Computed values

Q: What does DFT-PBEsol give for Zr2CSn MAX phase [P63/mmc]?
A: The lowest optical phonon at the zone centre (negative if imaginary) is 68.33 cm⁻¹.